DFT results

## rock-salt ZrC (space group Fm-3m), r2SCAN structure
r2SCAN with spin–orbit coupling results
ρ₀ × λ, isotropic constant electron mean free path: 33.6 ×10⁻¹⁶ Ω m²

## amorphous InGaZnO4 of low density (5.53 g/cm³), O atom (bonded to 2 In and 1 Zn; 3.20 Å from the defect) at an O vacancy (charge +2; the missing O was bonded to 3 In and 1 Ga; nearest metals Ga at 2.1 Å, In at 2.3 Å, In at 2.6 Å, In at 2.6 Å and Ga at 3.3 Å)
r2SCAN meta-GGA results
remark: such values missed their lab check; a learned potential made the glass; includes a lasting rearrangement of the glass
¹⁷O quadrupolar coupling constant C_Q: 4.81 MHz
electric-field-gradient (EFG) asymmetry η: 0.58

## gas-phase dissociation Mg(NMe2)(OH) → Mg(NMe2) + OH
B2GP-PLYP-D3(BJ)//ωB97X-D3(BJ) results
remark: not checked against measurements
bond dissociation energy at 0 K: 4.63 eV

## 3C-carborundum, Pt atom occupying a C lattice site, q = +2, without phonon-carrier scattering
r2SCAN + T-matrix and Boltzmann transport results
remark: this method missed its lab check on dopants that give free carriers; the defect's scattering is probably a little low
lattice heat conductivity for 1 × 10¹⁷ defects per cubic centimetre at 300 K: 502 W/m-K
phonon thermal conductivity at 300 K and a defect density of 1 × 10¹⁸ cm⁻³: 483 W/m-K
κ_ph (T = 300 K, n_def = 1 × 10¹⁹ cm⁻³): 383 W/m-K
κ_ph (T = 300 K, N_def = 1 × 10²⁰ cm⁻³): 166 W/m-K

## surface reaction Ta(NH2)F(ads) + H(ads) → Ta(NH2)(ads) + HF(ads) on N-terminated ε-TaN(10-11)
rev-vdW-DF2 results
remark: this method missed its lab check; freeing the products takes more than this barrier; a much lower path may exist; a reactant or product has no intact minimum
activation barrier from reactants adsorbed at infinite separation: 3.37 eV

## zinc monosulfide (space group F-43m), APB on (110), laterally displaced from the ideal geometry, in-plane biaxial strain ε = −2%, periodic faults 31 Å apart
TASK on r2SCAN geometries results
remark: not checked against measurements
calculated BGN: 2.471 eV
valence band edge shift with respect to the perfect crystal: 1.098 eV
conduction-band-edge shift with respect to the defect-free crystal, ΔE_CBM: -1.373 eV

## (101) surface of α-cristobalite SiO2 with NH2 at a coverage of 4.9 nm⁻²
PBEsol ΔSCF on r2SCAN+rVV10 geometries results
remark: its lab check passed, but had no case like this; one of several forms of this termination; the surface is metastable, as it has a lower form
Si 2p3/2 core-electron binding energy (CEBE) in the slab interior at ~4 Å depth, referred to vacuum and anchored to one measured line: 106.80 eV
O 1s core-electron binding energy (CEBE) in the slab interior at ~4 Å depth, referred to vacuum and anchored to one measured line: 536.35 eV

## α-quartz germanium(IV) oxide, pair made of an interstitial H atom and a Ge vacancy defect, most stable configuration of each charge state
r2SCAN meta-GGA results
remark: not checked against measurements
relaxation volume (charge state -1, electron reservoir at the VBM): -15.2 Å^3
ΔV_rel (q = -1, E_F = E_C): -21.9 Å^3
strain derivative of the defect formation energy, dE_f/dε, for biaxial tension in the (001) plane, q = -1, E_F at the VBM: 98 meV/%
minimum ∂E_form/∂ε over orientations, uniaxial tension along [100] with lateral relaxation, charge state -1, Fermi level at E_v: -23 meV/%
formation energy change per unit tensile strain under [100] uniaxial stress, highest value over orientations, q = -1, E_F at the valence band maximum: 105 meV/%

## amorphous HfO2 with 6.7×10¹⁴ OH/cm², bis(cyclopentadienyl)dimethylhafnium adsorbed on a full inhibitor layer of acetic acid (bound by AcOH + OH* → C2H3O2* + H2O; 6.7 per nm²), less one molecule per cell,, surface cell area 1.19 nm²
transition-state theory on ωB97M-V//r2SCAN+rVV10 results
remark: not checked against measurements; one patch of a glass that a learned potential made; with estimated vibrations
activation energy of non-dissociative desorption at 250 °C (Arrhenius): 0.74 eV
log10 of the molecular desorption rate constant in s⁻¹ at 150 °C: 8.9
log10 of the molecular desorption rate constant in s⁻¹ at 250 °C: 10.6
log10 of the molecular desorption rate constant in s⁻¹ at 350 °C: 11.8

## Al self-diffusion along the Σ5 (001) twist grain boundary in fcc Al
GGA-PBEsol results
remark: the same calculation in r2SCAN missed its lab check
Al vacancy migration energy along [310]: 0.09 eV
Al vacancy migration energy along [-130]: 0.11 eV
energy barrier for migration of aluminum self-interstitials parallel to [310]: 0.20 eV
energy barrier for migration of aluminum self-interstitials parallel to [-130]: 0.20 eV

## gaseous BMe(PH3), name: methyl(phosphine)boron
r2SCAN-D4//ωB97X-D3(BJ) results
remark: not checked against measurements
anion vertical detachment energy: 0.32 eV

## clean MgO(100) surface, C atom (bonded to 3 H and N; one of 2 alike) of intact adsorbed SiMe3(NMe2), adsorption density 0.71 nm⁻²
r2SCAN+rVV10 results
smallest bonded C–H distance: 1.09 Å
longest C–H bond: 1.10 Å
d(C–N): 1.47 Å
z coordinate relative to the highest non-hydrogen atom of the slab without adsorbate: 2.9 Å

## MoSi2 (space group I4/mmm), C11b structure, in compression along [001], other stresses relaxed
r2SCAN meta-GGA results
true compressive stress at 12% compression: 92.1 GPa
true compressive stress at 14% compression: 110.8 GPa
true compressive stress at 16% compression: 129.0 GPa

## δ-ZnCl2(100) surface, reaction Zn(py)* + 2 Cl* → Zn vacancy + ZnCl2(py)(g) (py = pyridine) at a top Zn atom (originally bonded to 4 Cl), 1.82 nm² supercell
r2SCAN+rVV10 results
remark: not checked against measurements
etch product desorption energy: 2.25 eV

## pristine α-Al2O3(0001), surface Al atom (bonded to 3 O, and to C of the adsorbate; 0.4 Å above the adsorbate-free surface's top heavy atom) beside intact adsorbed pyrrole, adsorption density 0.73 nm⁻²
r2SCAN on r2SCAN+rVV10 geometries results
net Bader charge of the aluminum atom in the ground state: 2.45 e
Bader charge on Al in the core-hole state, including the charge of the hole: 2.80 e

## gaseous TiClBr2⁻, triplet, anion of: dibromochlorotitanium
ωB97X-D3(BJ) results
harm. freq. (mode 1/6, ascending): 59 cm-1
harm. freq. (mode 2/6, ascending): 67 cm-1
harm. freq. (mode 3/6, ascending): 90 cm-1
harm. freq. (mode 4/6, ascending): 208 cm-1
harm. freq. (mode 5/6, ascending): 292 cm-1
harm. freq. (mode 6/6, ascending): 382 cm-1

## wurtzite polymorph of Al0.67Sc0.33N with P substituting for 8.33 of every 100 anions, stress-free, Al32Sc16P4N44 SQS supercell, one configuration
r2SCAN+rVV10 results
cell volume normalized per cation site: 24.26 Å^3
c/a axial ratio: 1.535
mean dimensionless internal parameter, u: 0.3949

## gas-phase reaction CoEt(CO)4 → CoEt(CO)3 + CO
r2SCAN-D4//PBE0-D3(BJ) results
remark: this method missed its lab check
reaction enthalpy for bond cleavage at 298 K: 113.9 kJ mol⁻¹

## gas-phase reaction Ir(EtCp)(cod) → Ir(cod) + EtCp, cod: 1,5-cyclooctadiene
CCSD(T)//PBE0-D3(BJ) results
remark: not checked against measurements
reaction enthalpy at 298 K: 486.1 kJ mol⁻¹

## Cd–Tl pair (neutral atoms, isolated), lowest electronic state found, relative to the separated-atom limit
scalar-relativistic r2SCAN results
remark: not checked against measurements; lacks spin-orbit coupling, which matters here
interaction energy at a separation of 2 Å: 4.694 eV
interaction energy at a separation of 2.2 Å: 1.734 eV
interaction energy at a separation of 2.4 Å: 0.428 eV
interaction energy at a separation of 2.6 Å: -0.123 eV
interaction energy at a separation of 2.8 Å: -0.323 eV

## AlN(0001), with NH2 on three in four of the top Al atoms and NH3 on the rest, reaction Ru(chd)(CO)3 → Ru(chd)(CO)2* + CO (Ru(chd)(CO)3 = tricarbonyl(1,3-cyclohexadiene)ruthenium), 1.00 nm² cell, gas at 10 Pa
transition-state theory on ωB97M-V//r2SCAN+rVV10 results
remark: not checked against measurements; the polar slab has an unscreened field
Arrhenius activation energy for desorption of the gaseous product at 250 °C: 0.12 eV
base-10 logarithm of the product desorption rate constant in s⁻¹ at 250 °C: 13.0

## Ge–O bond cleavage in GeCl(OH)2-OGeH3 (a cluster model of GeO2) by F⁻ in aqueous solution, plus 3 explicit H2O, etchant conc. 1 M, proceeding associatively
ωB97M-V/SMD//B3LYP-D4 results
remark: this method missed its lab check
gas-phase electronic contribution to the activation free energy at 25 °C: 84.1 kJ mol⁻¹
implicit-solvent correction to the activation free energy at 25 °C: -23.6 kJ mol⁻¹
zero-point correction to the Gibbs free energy barrier at 25 °C: -6.3 kJ mol⁻¹
thermal enthalpy term in the activation free energy at 25 °C: -6.5 kJ mol⁻¹
-TΔS term in the Gibbs free energy barrier at 25 °C: 14.8 kJ mol⁻¹

## the gas-phase dissociation SiCl3(NHMe) → SiCl3 + NHMe
CCSD(T)//ωB97X-D3(BJ) results
remark: not checked against measurements
bond dissociation energy at 0 K: 4.51 eV

## isolated Ir adatom on Cu(100) under 1.5% biaxial tensile strain
GGA-PBEsol results
remark: the same calculation in r2SCAN+rVV10 missed its lab check on metal adatoms
E_ads (vs. isolated atom, negative = bound): -5.808 eV

## elemental silicon, pair made of an interstitial C atom and substitutional Ge, charge -1, spin 1/2, about Cs symmetry, nucleus: C with 3 Si at 1.76 to 1.80 Å, part of the defect, 1.76 Å from the atom with the most spin
PBEsol on HSE06 geometries results
Voronoi atomic spin population ρ: 0.010 electrons

## bare TiO2-terminated tetragonal SrTiO3(001), etch step *Ti + *OH + HCl(g) → *Ti-Cl + H2O(g) (HCl turning OH into H2O, with its Cl going to Ti; once the site has reacted with 1 HCl), 1.21 nm² supercell
RPBE//r2SCAN+rVV10 results
remark: not checked against measurements; a barrierless path may exist; the barrier may be largely the molecule's release from another site
forward activation barrier starting from the adsorbed reactant: 0.34 eV
transition-state energy relative to the separated reactants: 0.03 eV
activation energy of the reverse reaction, measured from the adsorbed products: 0.45 eV

## a-InGaZnO (In:Ga:Zn = 3:1:2), O atom (bonded to 3 In; 3.17 Å from the defect) at an O vacancy holding one H (charge +1; as H on metal; the missing O was bonded to 2 In and 1 Ga; nearest metals In at 2.0 Å, In at 2.4 Å, Ga at 2.4 Å, Ga at 3.2 Å and Zn at 3.5 Å)
HSE06 on r2SCAN geometries results
remark: such values missed their lab check; a learned potential made the glass
¹⁷O quadrupolar coupling constant C_Q: 6.37 MHz

## Si2N2O (amorphous), reaction Si-O + HCl → Si-Cl + H-O of one molecule with one Si-O bond, for the bond that gave the lowest TS in the search
PBE0-D3(BJ) on r2SCAN+rVV10 geometries results
remark: barely checked against measurements; a learned potential made the glass; probably about 0.2 eV too low, to judge by coupled cluster on molecules; the molecule may have easier ways to react; the attacked bond doesn't fully break
activation energy E_a from the lowest-energy pre-reaction state at the bond: 0.40 eV

## gaseous ZrCl4(SMe2), name: tetrachloro(dimethyl sulfide)zirconium
ωB97M-V//ωB97X-D3(BJ) results
contribution of sulfur 3p atomic orbitals to the molecular orbital that loses an electron on vertical ionization: 69 %
contribution of chlorine 3p atomic orbitals to the molecular orbital that loses an electron on vertical ionization: 16 %
contribution of hydrogen 1s atomic orbitals to the molecular orbital that loses an electron on vertical ionization: 9 %
root-mean-square radius of the orbital emptied on vertical ionisation: 2.1 Å

## amorphous Si3N4 film surface with NH2 and NH site densities of 4.3 and 4.3 nm⁻², respectively, reaction N-H* + HfCp(NMe2)3 → N-Hf(C5H5)(NMe2)2* + HNMe2 (HfCp(NMe2)3 = (cyclopentadienyl)tris(dimethylamido)hafnium) at a full inhibitor layer of benzenethiol (bound by PhSH + NH2* → C6H5S* + NH3; 3.4 per nm²), less one molecule per cell,, supercell area 1.16 nm², p_gas = 10 Pa
transition-state theory on r2SCAN+rVV10 results
remark: not checked against measurements; its edge-sharing tetrahedra may be unusually reactive; one patch of a glass that a learned potential made; the slab has a lower form; with estimated vibrations
Arrhenius activation energy E_a with the adsorbed state as initial state, T = 250 °C: 1.69 eV
log10 of the pre-exponential factor for the reaction from the adsorbed state in s⁻¹ at 250 °C: 9.9
log10(k/s⁻¹) from the adsorbed state at 250 °C: -6.4
log10 of the back-reaction rate constant in s⁻¹ at 250 °C: 11.8
base-10 logarithm of the reactive sticking coefficient, 250 °C: -18.2

## the gas-phase reaction Ga(tBu)3 + HF → Ga(tBu)2F + isobutane
transition-state theory on PBE0-D3(BJ) results
remark: not checked against measurements; the barrier from the reactants' complex may be much higher
base-10 logarithm of the per-molecule reaction rate in s⁻¹ at 200 °C and p(co-reactant) = 100 Pa: 2.0
base-10 logarithm of the per-molecule reaction rate in s⁻¹ at 300 °C and p(co-reactant) = 100 Pa: 2.1
base-10 logarithm of the per-molecule reaction rate in s⁻¹ at 400 °C and p(co-reactant) = 100 Pa: 2.3

## Ca-doped zinc-blende ZnO (8.33% of cations replaced), stress-free, Zn44Ca4O48 SQS supercell, one configuration
GGA-PBEsol results
remark: not checked against measurements
energy above the wurtzite phase: 19.8 meV per formula unit